DFT results

Q: What does r2SCAN+rVV10 give for YAuTe2 in Imm2?
A: The volume is 29.2 Å³/atom.

Task: estimate the r²SCAN result for La₂CoRhSi₄ in Amm2.
Answer: volume 18.6 Å³/atom